Simulation summary

When zirconium titanium niobium nitride (Zr$_{3}$Ti$_{2}$NbN$_{6}$) in C2/m is calculated with SevenNet-0 (machine-learned potential), the transverse wave speed c$_{T}$ in a polycrystalline solid is 3.898 km s⁻¹ and the Debye temperature from elastic wave velocities is 580.0 K.
When ordered RuAl$_{0.5}$Ga$_{0.5}$ in P4/mmm is calculated with PET-OMAD-S (machine-learned potential), the transverse wave speed c$_{T}$ in a polycrystalline solid is 3.177 km s⁻¹ and the Debye temperature from elastic wave velocities is 446.8 K.
When VMo in Cmmm is calculated with DFT-PBEsol, the transverse wave speed c$_{T}$ in a polycrystalline solid is 3.105 km s⁻¹ and the Debye temperature from elastic wave velocities is 429.7 K.
We ran DFT-HSE06 on Ge1 Mg2 N4 Sn1 in Pmn2$_{1}$ and found that its transverse wave speed c$_{T}$ in a polycrystalline solid is 4.057 km s⁻¹ and its Debye temperature from elastic wave velocities is 577.0 K.
We ran PET-MAD-S 1.6 (machine-learned potential) on Ge1 Mg2 N4 Si1 in Pc and found that its transverse wave speed c$_{T}$ in a polycrystalline solid is 5.157 km s⁻¹ and its Debye temperature from elastic wave velocities is 762.0 K.
We ran DFT-PBEsol on Ti$_{3}$Fe intermetallic in Immm and found that its transverse wave speed c$_{T}$ in a polycrystalline solid is 3.477 km s⁻¹ and its Debye temperature from elastic wave velocities is 475.3 K.
We ran DFT-PBEsol on As1 Ga4 P2 Sb1 in I$\bar{4}$2m and found that its transverse wave speed c$_{T}$ in a polycrystalline solid is 2.970 km s⁻¹ and its Debye temperature from elastic wave velocities is 346.8 K.
When Ga2 Hf2 V1 Zn2 Zr1 in C222 is calculated with PET-OMat-S (machine-learned potential), the transverse wave speed c$_{T}$ in a polycrystalline solid is 2.237 km s⁻¹ and the Debye temperature from elastic wave velocities is 288.3 K.